Calculated properties

Compound & Case & Theory & Remark & Result \\
\hline
amorphous SiO$_{2}$ with an OH coverage of 4.1 nm⁻² & etch step (*O)SiF3 + HCl(g) → *OH + SiClF3(g) (HCl breaking the last Si-O back bond; once the site has reacted with 2 HF), one Si at the site coordinated before the step to F at 1.56, 1.57 and 1.57 Å and O at 1.60 Å, 1.45 nm² simulation cell & RPBE//r2SCAN+rVV10 & r2SCAN+rVV10 missed its lab check on barriers; one patch of a glass that a learned potential made; one site of one small amorphous model; the surface is metastable, as it has a lower form & E(TS) − E(adsorbed state) 1.31 eV; transition-state energy relative to the separated reactants 1.27 eV; E$_{a}$,rev (from the adsorbed products) 1.14 eV \\
otherwise H-terminated Si(111) & reaction SiH3CH3(g) → SiH3* + CH3* (dissociative adsorption) at two neighbouring top atoms (bare Si and bare Si), periodic surface cell, 1.15 nm² & r2SCAN+rVV10 & this method missed its lab check on barriers & barrier height referenced to the adsorbed state 0.95 eV; transition-state energy relative to the separated reactants 0.66 eV; reverse activation barrier E$_{a}$(rev) 3.20 eV; maximum uphill energy along the reaction pathway, from any state to any later one 0.95 eV \\